cubic F6 Ga1 Ta1 [Fm-3m] was studied in HSE, where its lattice constant a equals 9.157 Å, its density equals 3.155 g/cm³ and its mean distance to the nearest neighbour equals 2.001 Å.
Within r²SCAN, Mg2Cd3S5 [R3m] (+1.5% biaxial strain in the (0001) plane) is found to have a lattice constant a of 4.158 Å, a lattice constant c of 49.50 Å, a density of 3.671 g/cm³, a mean distance to the nearest neighbour of 2.499 Å, a shortest distance from Cd to its first shell of neighbours of 2.546 Å and a longest distance from Cd to its first shell of neighbours of 2.555 Å.